{"formula": "tetragonal CrTiTaO6", "sg": "P4_2nm", "case": "gap: HSE06, wavelength: 290, period: 80, width: 24, height: 119", "xc": "r2SCAN+U with the gap of HSE06, with independent particles", "film's refractive index n at 290 nm": 2.85, "film's extinction coefficient k at 290 nm": 0.38}